Relaxed structures from a DFT study of a Si vacancy near the interface of Al2O3 on 4H-SiC(0001)

They can include metastable forms and reference structures, such as a clean host or a free molecule. Learned potentials proposed many of the starting structures, and made any amorphous part.

A periodic cell (Al50C75H4O81Si74, charge -2), relaxed in HSE06:
284
Lattice="11.0974 0 0 -0.4268 11.0892 0 0.2194 0.2714 24.2736" pbc="T T T"
Si 3.762 9.207 0.035
C 5.583 9.659 0.112
C 8.134 0.809 0.195
C 6.451 6.675 0.203
C 10.301 3.141 0.285
C 7.279 3.756 0.297
C 4.253 4.494 0.262
C 0.413 8.247 0.273
C 11.062 0.154 0.374
C 5.13 1.543 0.375
C 3.433 7.484 0.417
C 8.599 8.911 0.405
C 2.558 10.483 0.44
C 2.183 2.38 0.453
C 1.275 5.297 0.453
C 9.431 6.013 0.5
Si 6.418 0.251 0.803
Si 8.577 2.527 0.836
Si 4.706 6.294 0.782
Si 6.756 8.404 0.826
Si 0.422 1.889 0.943
Si 5.561 3.288 0.884
Si 7.692 5.472 0.914
Si 1.762 7.078 0.895
Si 0.886 9.976 0.874
Si 8.934 10.698 0.945
Si 3.434 1.024 0.983
Si 2.612 4.1 1.064
Si 10.692 4.784 1.111
Si 9.883 7.73 1.069
C 6.334 0.213 2.755
C 0.429 1.845 2.845
C 8.545 2.504 2.781
C 5.559 3.289 2.803
C 7.72 5.464 2.826
C 1.768 7.067 2.839
C 0.819 9.98 2.815
C 8.903 10.626 2.845
C 3.398 1.112 2.872
C 2.622 4.105 2.918
C 10.706 4.78 2.948
C 4.847 6.427 2.905
C 9.843 7.719 2.92
C 6.652 8.307 2.877
Si 1.695 0.597 3.437
Si 9.806 1.288 3.436
Si 6.818 1.987 3.391
Si 2.209 8.85 3.415
Si 4.141 10.832 3.409
Si 3.873 2.808 3.476
Si 0.897 3.551 3.505
Si 8.982 4.224 3.463
Si 6.042 4.985 3.455
Si 3.067 5.86 3.487
Si 0.068 6.523 3.516
Si 8.139 7.163 3.469
Si 10.249 9.456 3.471
Si 7.182 10.104 3.451
C 5.489 7.601 3.564
C 5.232 7.865 5.087
C 1.731 0.557 5.339
C 9.843 1.29 5.341
C 6.855 2.003 5.309
C 6.025 4.96 5.343
C 2.177 8.693 5.328
C 7.278 10.147 5.339
C 4.296 10.884 5.314
C 3.884 2.775 5.365
C 0.897 3.511 5.383
C 8.993 4.232 5.359
C 3.028 5.745 5.372
C 0.05 6.472 5.392
C 8.159 7.185 5.353
C 10.275 9.431 5.361
Si 6.425 0.285 5.937
Si 3.445 1.035 5.938
Si 4.746 6.196 5.931
Si 6.879 8.422 5.927
Si 3.901 9.151 5.87
Si 0.458 1.779 5.961
Si 8.555 2.506 5.954
Si 5.597 3.243 5.955
Si 2.606 4.008 5.974
Si 10.708 4.739 5.977
Si 7.724 5.463 5.974
Si 1.754 6.972 5.976
Si 9.862 7.703 5.971
Si 0.895 9.92 5.951
Si 8.99 10.655 5.954
C 6.436 0.281 7.829
C 3.461 1.028 7.826
C 0.471 1.765 7.846
C 8.56 2.506 7.849
C 5.608 3.253 7.843
C 4.754 6.218 7.828
C 9.859 7.695 7.847
C 6.857 8.416 7.822
C 3.913 9.138 7.795
C 0.906 9.894 7.837
C 8.998 10.647 7.84
C 2.612 3.994 7.86
C 10.711 4.726 7.86
C 7.733 5.471 7.853
C 1.758 6.945 7.864
Si 5.17 1.524 8.447
Si 2.619 10.386 8.441
Si 8.134 0.774 8.466
Si 2.187 2.26 8.462
Si 10.278 2.99 8.457
Si 7.304 3.761 8.496
Si 4.328 4.482 8.463
Si 1.324 5.214 8.489
Si 9.438 5.973 8.48
Si 6.457 6.696 8.484
Si 3.469 7.438 8.47
Si 0.473 8.171 8.477
Si 8.571 8.919 8.463
Si 5.595 9.647 8.48
Si 10.721 11.12 8.457
C 5.177 1.532 10.314
C 10.272 2.968 10.331
C 9.456 5.983 10.347
C 8.572 8.92 10.342
C 2.621 10.394 10.345
C 10.733 11.099 10.34
C 8.125 0.763 10.363
C 2.199 2.259 10.364
C 7.316 3.778 10.415
C 4.333 4.473 10.362
C 1.324 5.187 10.395
C 6.463 6.693 10.367
C 3.464 7.435 10.369
C 0.486 8.151 10.365
C 5.592 9.643 10.4
Si 3.487 1.033 10.946
Si 0.477 1.746 10.915
Si 8.563 2.485 10.916
Si 9.008 10.635 10.938
Si 6.411 0.288 11
Si 5.614 3.238 10.97
Si 2.627 3.979 10.96
Si 10.68 4.702 10.97
Si 4.762 6.207 10.966
Si 1.758 6.907 10.977
Si 9.864 7.703 10.977
Si 6.882 8.405 11.035
Si 3.883 9.159 10.989
Si 0.921 9.867 10.964
Si 7.781 5.53 11.063
H 0.505 1.706 12.389
O 10.537 4.598 12.547
H 4.728 6.181 12.457
O 6.223 0.392 12.639
O 3.61 1.101 12.607
O 8.464 2.412 12.573
O 5.589 3.105 12.642
O 2.782 3.966 12.632
O 1.863 6.865 12.63
O 9.783 7.861 12.623
O 6.943 8.275 12.631
O 3.76 9.268 12.643
O 0.94 9.688 12.609
O 9.114 10.696 12.574
O 7.973 5.708 12.682
Al 3.953 2.771 13.586
Al 8.12 7.372 13.6
Al 2.133 8.465 13.649
Al 4.295 10.902 13.587
Al 6.938 2.24 13.706
Al 9.349 3.994 13.695
Al 10.223 9.355 13.715
Al 9.609 0.952 13.823
Al 2.619 5.357 13.935
O 10.347 2.535 14.182
O 10.517 11.028 14.476
O 7.983 0.955 14.615
O 4.991 1.669 14.618
O 7.713 3.693 14.566
O 3.968 4.282 14.714
O 2.97 7.025 14.689
O 0.596 8.729 14.749
O 8.787 8.782 14.652
O 2.81 10.12 14.676
O 2.059 1.62 14.799
O 1.289 4.511 14.899
Al 1.159 10.973 14.869
Al 0.754 2.753 15.062
O 9.752 5.128 15.061
O 5.249 10.345 15.159
O 7.63 6.743 15.275
Al 7.891 5.036 15.757
Al 6.731 11.12 15.833
Al 0.154 5.475 15.889
Al 3.954 9.51 16.109
Al 4.706 1.275 16.324
Al 8.209 8.303 16.28
Al 4.465 4.277 16.41
Al 2.989 7.085 16.452
O 1.072 6.833 16.557
Al 0.513 8.58 16.556
O 0.765 10.571 16.63
O 11.128 2.329 16.661
O 4.664 7.914 16.703
O 6.22 4.192 16.782
O 6.366 1.298 16.875
O 7.525 9.96 16.87
O 2.432 8.77 16.96
O 3.91 2.69 17.05
O 9.863 8.432 17.129
O 3.285 5.445 17.186
O 3.627 10.937 17.199
O 8.803 5.019 17.325
Al 0.377 0.848 17.52
O 0.284 4.692 17.491
Al 10 3.541 17.668
O 8.592 2.484 17.823
Al 6.883 2.764 17.796
O 7.326 7.473 17.794
Al 2.035 10.341 18.025
Al 1.823 5.139 18.241
Al 5.498 7.719 18.31
O 1.924 0.957 18.436
Al 8.565 6.358 18.439
O 9.835 11.236 18.512
Al 3.165 2.189 18.582
O 0.769 9.009 18.704
Al 7.334 10.189 18.671
O 5.682 9.505 18.849
Al 10.058 8.847 18.924
O 2.216 3.595 19.094
O 7.579 0.711 19.324
O 4.54 1.39 19.329
Al 9.247 1.399 19.337
O 10.462 2.834 19.261
O 3.812 7.651 19.298
O 9.852 7.108 19.401
O 6.301 3.26 19.475
O 5.638 6.187 19.464
O 1.595 6.292 19.534
Al 2.083 8 19.48
Al 4.553 10.744 19.469
O 8.495 9.318 19.661
O 2.927 9.973 19.674
O 8.257 5.332 19.839
Al 0.795 3.203 20.126
Al 6.615 4.888 20.057
Al 5.776 1.918 20.704
Al 4.47 6.814 20.71
Al 9.398 6.233 20.988
O 9.695 1.049 21.124
O 1.249 1.878 21.095
O 5.126 11.192 21.112
O 0.594 4.519 21.211
O 1.966 8.059 21.296
O 10.502 9.616 21.31
Al 1.481 6.145 21.463
Al 8.644 9.192 21.482
Al 2.633 9.673 21.484
Al 0.266 0.353 21.613
O 4.282 2.669 21.621
O 3.419 5.602 21.558
O 8.198 7.407 21.632
O 5.562 7.871 21.677
O 7.252 2.314 21.878
O 6.472 5.102 21.854
O 10.868 6.883 21.853
O 1.714 11.032 21.926
Al 2.752 1.626 22.034
O 7.399 10.338 21.973
O 9.227 4.71 22.15
Al 5.688 9.854 22.293
Al 8.407 0.923 22.399
Al 6.754 6.859 22.497
Al 7.661 3.933 22.619
O 3.938 9.547 22.565
Al 3.855 4.201 22.658
Al 10.942 8.464 22.7
Al 10.871 4.354 22.805
O 10.966 0.561 23.27
O 2.555 2.891 23.273
O 1.266 5.384 23.292
O 9.237 8.973 23.284
H 5.302 1.812 23.554
H 9.698 6.333 23.686

A periodic cell (Al50C75H4O81Si74, charge -4), relaxed in HSE06:
284
Lattice="11.0974 0 0 -0.4268 11.0892 0 0.2194 0.2714 24.2736" pbc="T T T"
Si 3.74 9.237 0.01
C 5.563 9.688 0.099
C 8.123 0.825 0.202
C 6.427 6.701 0.226
C 10.29 3.158 0.292
C 7.269 3.774 0.302
C 4.239 4.512 0.264
C 0.396 8.27 0.267
C 2.519 10.563 0.321
C 11.04 0.175 0.365
C 5.121 1.569 0.38
C 3.411 7.53 0.396
C 8.587 8.927 0.399
C 2.163 2.409 0.472
C 1.266 5.324 0.459
C 9.418 6.032 0.495
Si 6.4 0.269 0.817
Si 8.562 2.546 0.851
Si 5.551 3.311 0.909
Si 7.676 5.495 0.934
Si 4.675 6.327 0.862
Si 1.755 7.111 0.901
Si 6.749 8.438 0.862
Si 0.869 10.005 0.854
Si 3.423 1.06 0.987
Si 0.406 1.906 0.954
Si 8.922 10.709 0.953
Si 2.605 4.125 1.076
Si 10.68 4.808 1.118
Si 9.867 7.744 1.092
C 6.327 0.225 2.759
C 0.421 1.853 2.849
C 8.542 2.511 2.787
C 5.572 3.283 2.816
C 7.72 5.46 2.82
C 1.766 7.081 2.84
C 6.723 8.348 2.828
C 0.825 9.992 2.794
C 8.909 10.642 2.844
C 3.395 1.117 2.87
C 2.612 4.106 2.924
C 4.823 6.335 2.86
C 9.842 7.713 2.931
C 10.706 4.789 2.951
Si 1.693 0.605 3.429
Si 9.8 1.294 3.435
Si 6.805 1.991 3.385
Si 2.227 8.868 3.405
Si 7.174 10.092 3.415
Si 4.131 10.825 3.409
Si 3.885 2.82 3.466
Si 0.895 3.561 3.501
Si 8.969 4.244 3.457
Si 6.014 5.049 3.452
Si 3.089 5.874 3.452
Si 0.069 6.543 3.507
Si 8.042 7.189 3.461
Si 10.247 9.449 3.454
C 5.628 7.488 3.621
C 5.239 7.868 5.119
C 1.729 0.566 5.337
C 9.841 1.296 5.342
C 6.855 2.006 5.312
C 2.17 8.708 5.325
C 7.271 10.141 5.328
C 4.29 10.897 5.317
C 3.883 2.783 5.364
C 0.898 3.52 5.383
C 8.993 4.239 5.359
C 6.026 4.965 5.351
C 3.043 5.761 5.36
C 0.053 6.48 5.391
C 8.161 7.197 5.355
C 10.276 9.442 5.354
Si 3.916 9.14 5.85
Si 6.425 0.283 5.919
Si 3.447 1.044 5.928
Si 8.552 2.515 5.943
Si 5.599 3.256 5.943
Si 4.772 6.22 5.927
Si 6.864 8.404 5.927
Si 0.894 9.925 5.94
Si 8.979 10.653 5.935
Si 0.457 1.787 5.951
Si 2.614 4.028 5.955
Si 10.707 4.75 5.964
Si 7.717 5.481 5.956
Si 1.764 6.981 5.955
Si 9.856 7.709 5.953
C 6.436 0.285 7.828
C 3.46 1.035 7.827
C 0.473 1.772 7.844
C 8.561 2.512 7.848
C 5.609 3.257 7.845
C 4.754 6.22 7.843
C 9.863 7.703 7.845
C 6.864 8.425 7.84
C 3.91 9.149 7.806
C 0.907 9.902 7.836
C 8.998 10.651 7.836
C 2.615 4.003 7.856
C 10.714 4.733 7.858
C 7.736 5.478 7.853
C 1.762 6.953 7.859
Si 5.173 1.529 8.437
Si 2.189 2.269 8.45
Si 10.279 2.997 8.446
Si 2.622 10.391 8.434
Si 10.72 11.125 8.445
Si 8.134 0.778 8.454
Si 7.305 3.769 8.484
Si 4.331 4.49 8.457
Si 1.329 5.223 8.476
Si 9.439 5.981 8.469
Si 6.459 6.703 8.48
Si 3.473 7.446 8.463
Si 0.476 8.176 8.465
Si 8.572 8.923 8.459
Si 5.595 9.65 8.475
C 5.179 1.535 10.313
C 10.276 2.974 10.326
C 9.46 5.987 10.346
C 8.578 8.924 10.346
C 2.62 10.402 10.349
C 10.734 11.105 10.337
C 8.128 0.766 10.362
C 2.2 2.265 10.362
C 7.32 3.782 10.413
C 4.336 4.475 10.365
C 1.329 5.194 10.394
C 6.468 6.695 10.375
C 3.466 7.441 10.372
C 0.49 8.157 10.364
C 5.596 9.648 10.409
Si 3.488 1.039 10.939
Si 0.478 1.751 10.905
Si 8.568 2.489 10.904
Si 9.012 10.638 10.931
Si 6.414 0.293 10.995
Si 5.619 3.242 10.959
Si 2.631 3.984 10.952
Si 10.686 4.706 10.962
Si 4.764 6.21 10.961
Si 1.761 6.914 10.972
Si 9.869 7.707 10.97
Si 6.887 8.408 11.036
Si 3.884 9.164 10.983
Si 0.922 9.874 10.959
Si 7.787 5.531 11.058
H 0.503 1.709 12.381
O 10.549 4.595 12.542
H 4.723 6.179 12.456
O 6.229 0.408 12.642
O 3.614 1.112 12.606
O 8.473 2.415 12.569
O 5.601 3.108 12.64
O 2.791 3.968 12.633
O 1.86 6.873 12.63
O 9.79 7.858 12.624
O 6.954 8.27 12.636
O 3.76 9.274 12.642
O 0.933 9.693 12.61
O 9.12 10.696 12.572
O 7.988 5.695 12.684
Al 3.978 2.78 13.57
Al 8.132 7.362 13.597
Al 2.138 8.47 13.642
Al 4.292 10.908 13.582
Al 6.948 2.232 13.692
Al 9.35 3.995 13.68
Al 10.222 9.357 13.706
Al 9.612 0.952 13.817
Al 2.624 5.349 13.931
O 10.347 2.534 14.183
O 10.503 11.022 14.488
O 7.986 0.951 14.612
O 4.984 1.665 14.618
O 7.719 3.686 14.567
O 3.979 4.276 14.718
O 2.972 7.014 14.688
O 8.799 8.769 14.656
O 2.811 10.108 14.674
O 2.045 1.587 14.818
O 0.602 8.753 14.756
O 1.296 4.493 14.898
Al 1.147 10.94 14.878
Al 0.754 2.732 15.066
O 9.759 5.122 15.052
O 5.252 10.335 15.147
O 7.641 6.731 15.275
Al 7.912 5.025 15.76
Al 6.727 11.115 15.824
Al 0.16 5.46 15.885
Al 3.954 9.501 16.101
Al 4.699 1.274 16.323
Al 8.217 8.295 16.284
Al 4.473 4.264 16.417
O 1.059 6.833 16.536
Al 2.983 7.075 16.451
Al 0.505 8.578 16.568
O 0.766 10.558 16.645
O 11.124 2.309 16.665
O 4.665 7.901 16.693
O 6.225 4.171 16.797
O 6.365 1.292 16.865
O 7.521 9.95 16.856
O 2.436 8.757 16.959
O 3.902 2.684 17.059
O 9.861 8.435 17.149
O 3.281 5.43 17.183
O 3.62 10.932 17.176
O 8.832 5.027 17.324
Al 0.39 0.838 17.537
O 0.306 4.67 17.48
Al 10.019 3.532 17.685
O 8.601 2.495 17.844
Al 6.883 2.735 17.827
O 7.324 7.464 17.788
Al 2.051 10.325 18.033
Al 1.836 5.097 18.254
Al 5.491 7.701 18.31
O 1.936 0.941 18.448
Al 8.574 6.364 18.445
O 9.857 11.205 18.529
Al 3.176 2.17 18.604
O 0.781 8.992 18.706
Al 7.326 10.168 18.657
O 5.674 9.493 18.839
Al 10.064 8.869 18.968
O 2.226 3.569 19.116
O 7.59 0.698 19.274
O 4.565 1.382 19.316
Al 9.255 1.378 19.34
O 10.505 2.797 19.257
O 3.808 7.618 19.273
O 9.848 7.116 19.414
O 6.295 3.256 19.494
O 5.636 6.17 19.454
O 1.583 6.259 19.52
Al 2.08 7.955 19.463
Al 4.574 10.743 19.491
O 8.466 9.302 19.659
O 2.952 9.962 19.663
O 8.26 5.327 19.832
Al 6.621 4.887 20.071
Al 0.816 3.17 20.172
Al 5.75 1.934 20.748
Al 4.461 6.793 20.711
Al 9.386 6.233 21.004
O 9.686 1.043 21.114
O 1.266 1.853 21.146
O 5.156 11.212 21.11
O 0.585 4.508 21.219
O 1.998 8.009 21.268
O 10.469 9.585 21.268
O 3.411 5.568 21.541
Al 1.481 6.13 21.484
Al 8.617 9.177 21.489
Al 2.624 9.629 21.463
Al 0.25 0.328 21.604
O 8.174 7.397 21.64
O 4.262 2.626 21.657
O 5.543 7.851 21.666
O 10.866 6.887 21.849
O 7.256 2.32 21.879
O 6.471 5.102 21.854
O 1.646 10.948 21.876
O 7.398 10.351 21.966
O 9.223 4.711 22.146
Al 2.734 1.527 22.164
Al 5.692 9.893 22.32
Al 8.415 0.93 22.423
Al 6.723 6.863 22.534
O 3.941 9.577 22.523
Al 7.653 3.94 22.64
Al 3.834 4.179 22.683
Al 10.908 8.463 22.716
Al 10.863 4.363 22.823
O 10.94 0.565 23.255
O 2.52 2.901 23.287
O 1.263 5.397 23.291
O 9.226 8.995 23.272
H 5.294 1.832 23.561
H 9.686 6.353 23.683

A periodic cell (Al50C75H4O81Si74, charge -1, net moment 1 μB), relaxed in HSE06:
284
Lattice="11.0974 0 0 -0.4268 11.0892 0 0.2194 0.2714 24.2736" pbc="T T T"
Si 3.816 9.141 0.052
C 5.603 9.639 0.121
C 8.14 0.798 0.192
C 6.459 6.662 0.206
C 10.307 3.127 0.279
C 7.285 3.741 0.288
C 4.265 4.481 0.266
C 0.421 8.22 0.264
C 11.07 0.146 0.363
C 5.137 1.522 0.356
C 2.19 2.358 0.415
C 1.279 5.278 0.449
C 3.443 7.453 0.442
C 8.617 8.899 0.392
C 9.437 5.993 0.492
C 2.578 10.415 0.547
Si 6.434 0.235 0.805
Si 8.583 2.515 0.834
Si 4.731 6.268 0.816
Si 6.78 8.385 0.83
Si 0.427 1.879 0.935
Si 5.573 3.274 0.879
Si 7.699 5.455 0.912
Si 1.761 7.053 0.905
Si 0.835 9.932 0.891
Si 8.937 10.684 0.941
Si 3.452 1.05 0.993
Si 2.62 4.082 1.055
Si 10.696 4.766 1.111
Si 9.885 7.707 1.06
C 6.345 0.203 2.753
C 0.44 1.832 2.835
C 8.553 2.492 2.776
C 5.567 3.271 2.796
C 7.726 5.449 2.822
C 1.774 7.049 2.839
C 0.827 9.963 2.811
C 8.911 10.613 2.838
C 3.407 1.087 2.862
C 2.628 4.086 2.908
C 10.713 4.765 2.946
C 4.855 6.409 2.901
C 9.85 7.704 2.912
C 6.66 8.296 2.874
Si 1.696 0.584 3.438
Si 9.813 1.276 3.435
Si 6.83 1.975 3.393
Si 2.21 8.824 3.425
Si 4.166 10.823 3.423
Si 3.883 2.797 3.474
Si 0.902 3.537 3.505
Si 8.989 4.21 3.465
Si 6.053 4.966 3.459
Si 3.074 5.84 3.489
Si 0.071 6.505 3.518
Si 8.147 7.146 3.471
Si 10.247 9.438 3.472
Si 7.192 10.091 3.453
C 5.496 7.591 3.561
C 5.241 7.85 5.081
C 1.738 0.543 5.333
C 9.851 1.278 5.335
C 6.863 1.99 5.306
C 6.031 4.946 5.341
C 2.185 8.679 5.326
C 7.286 10.135 5.337
C 4.305 10.87 5.314
C 3.89 2.758 5.358
C 0.903 3.498 5.379
C 8.999 4.219 5.356
C 3.035 5.729 5.368
C 0.056 6.459 5.389
C 8.166 7.172 5.351
C 10.284 9.419 5.356
Si 6.435 0.273 5.941
Si 3.45 1.022 5.943
Si 4.752 6.182 5.932
Si 6.887 8.41 5.928
Si 3.909 9.136 5.877
Si 0.464 1.767 5.963
Si 8.563 2.494 5.956
Si 5.604 3.228 5.957
Si 2.611 3.993 5.975
Si 10.713 4.726 5.979
Si 7.73 5.45 5.977
Si 1.761 6.956 5.979
Si 9.869 7.69 5.973
Si 0.901 9.907 5.955
Si 8.998 10.644 5.955
C 6.441 0.271 7.828
C 3.466 1.017 7.825
C 0.477 1.755 7.843
C 8.566 2.495 7.847
C 5.612 3.242 7.84
C 4.76 6.208 7.825
C 9.865 7.685 7.845
C 6.862 8.405 7.82
C 3.919 9.127 7.793
C 0.912 9.883 7.836
C 9.004 10.637 7.837
C 2.618 3.983 7.856
C 10.716 4.715 7.859
C 7.738 5.46 7.851
C 1.764 6.934 7.862
Si 5.176 1.514 8.449
Si 2.624 10.377 8.444
Si 8.139 0.765 8.468
Si 2.191 2.25 8.463
Si 10.282 2.979 8.46
Si 7.31 3.751 8.496
Si 4.333 4.472 8.463
Si 1.329 5.203 8.489
Si 9.443 5.963 8.481
Si 6.463 6.686 8.485
Si 3.475 7.427 8.472
Si 0.478 8.159 8.479
Si 8.576 8.909 8.464
Si 5.6 9.637 8.482
Si 10.725 11.11 8.459
C 5.18 1.525 10.314
C 10.275 2.96 10.333
C 9.459 5.976 10.346
C 8.575 8.913 10.34
C 2.624 10.388 10.345
C 10.736 11.091 10.339
C 8.127 0.755 10.362
C 2.201 2.251 10.363
C 7.32 3.771 10.412
C 4.336 4.466 10.359
C 1.328 5.18 10.392
C 6.468 6.684 10.366
C 3.468 7.428 10.37
C 0.49 8.143 10.367
C 5.593 9.634 10.399
Si 3.49 1.028 10.949
Si 0.48 1.738 10.917
Si 8.565 2.477 10.918
Si 9.01 10.628 10.938
Si 6.412 0.28 11.002
Si 5.618 3.232 10.966
Si 2.629 3.972 10.958
Si 10.684 4.695 10.97
Si 4.767 6.198 10.966
Si 1.762 6.898 10.978
Si 9.866 7.697 10.979
Si 6.884 8.398 11.033
Si 3.885 9.152 10.993
Si 0.924 9.861 10.964
Si 7.786 5.523 11.064
H 0.508 1.698 12.391
O 10.543 4.601 12.547
H 4.733 6.171 12.457
O 6.217 0.379 12.638
O 3.61 1.103 12.611
O 8.46 2.403 12.574
O 5.591 3.109 12.638
O 2.779 3.966 12.63
O 1.868 6.855 12.632
O 9.779 7.862 12.625
O 6.939 8.27 12.628
O 3.755 9.267 12.647
O 0.943 9.686 12.608
O 9.112 10.695 12.572
O 7.98 5.702 12.684
Al 3.959 2.789 13.582
Al 8.118 7.376 13.6
Al 2.127 8.468 13.649
Al 4.289 10.903 13.584
Al 6.932 2.25 13.715
Al 9.347 4.011 13.696
Al 10.212 9.364 13.712
Al 9.599 0.965 13.815
Al 2.61 5.373 13.927
O 10.341 2.547 14.179
O 10.51 11.038 14.47
O 7.977 0.964 14.619
O 5 1.695 14.618
O 7.711 3.702 14.566
O 3.961 4.303 14.708
O 2.96 7.043 14.695
O 0.585 8.728 14.744
O 8.777 8.794 14.651
O 2.803 10.135 14.683
O 2.05 1.63 14.811
O 1.284 4.526 14.903
Al 1.151 10.987 14.863
Al 0.747 2.769 15.059
O 9.745 5.146 15.065
O 5.233 10.373 15.178
O 7.618 6.757 15.276
Al 7.877 5.05 15.749
Al 6.728 11.138 15.843
Al 0.148 5.488 15.892
Al 3.938 9.527 16.118
Al 4.704 1.279 16.316
Al 8.194 8.318 16.276
Al 4.451 4.296 16.402
Al 2.978 7.103 16.456
Al 0.503 8.589 16.543
O 1.068 6.843 16.575
O 0.742 10.574 16.625
O 11.112 2.356 16.66
O 4.648 7.934 16.719
O 6.207 4.22 16.77
O 6.357 1.312 16.887
O 7.517 9.978 16.885
O 3.91 2.702 17.04
O 2.416 8.79 16.966
O 9.853 8.437 17.122
O 3.278 5.465 17.195
O 3.626 10.947 17.23
O 8.778 5.024 17.325
Al 0.351 0.86 17.498
O 0.263 4.716 17.504
Al 9.979 3.558 17.659
O 8.574 2.491 17.815
Al 6.872 2.8 17.771
O 7.312 7.49 17.8
Al 2.006 10.356 18.02
Al 1.806 5.176 18.242
Al 5.491 7.747 18.315
O 1.904 0.979 18.407
Al 8.545 6.365 18.433
O 9.804 11.273 18.5
Al 3.147 2.208 18.557
O 0.75 9.028 18.718
Al 7.329 10.217 18.687
Al 10.043 8.842 18.903
O 5.675 9.526 18.862
O 2.204 3.617 19.082
O 4.508 1.411 19.344
Al 9.227 1.432 19.334
O 10.42 2.874 19.268
O 3.787 7.707 19.339
O 7.556 0.737 19.367
O 9.835 7.113 19.396
Al 4.519 10.76 19.448
O 6.292 3.279 19.457
O 5.614 6.219 19.476
Al 2.053 8.037 19.523
O 1.592 6.316 19.564
O 8.504 9.343 19.671
O 2.882 10.02 19.706
O 8.227 5.352 19.841
Al 6.587 4.906 20.05
Al 0.777 3.211 20.093
Al 5.804 1.915 20.666
Al 4.459 6.849 20.72
O 1.26 1.845 21.006
Al 9.377 6.243 20.98
O 9.696 1.07 21.13
O 5.1 11.186 21.108
O 0.611 4.491 21.225
O 1.919 8.127 21.346
O 10.536 9.653 21.323
Al 1.473 6.131 21.468
Al 8.657 9.209 21.489
Al 2.627 9.737 21.51
Al 0.262 0.381 21.617
O 4.307 2.717 21.598
O 3.414 5.639 21.579
O 8.188 7.424 21.634
O 5.545 7.906 21.706
O 10.862 6.873 21.837
Al 2.771 1.713 21.932
O 7.247 2.318 21.873
O 6.45 5.114 21.856
O 7.397 10.345 21.98
O 9.218 4.716 22.141
O 1.791 11.116 22.079
Al 5.686 9.857 22.28
Al 8.402 0.933 22.392
Al 6.749 6.872 22.498
Al 7.653 3.939 22.606
Al 3.892 4.23 22.648
O 3.918 9.594 22.626
Al -0.112 8.458 22.666
Al 10.857 4.354 22.8
O 2.569 2.9 23.244
O 10.966 0.582 23.271
O 1.251 5.388 23.294
O 9.267 8.977 23.274
H 5.315 1.799 23.535
H 9.703 6.319 23.679
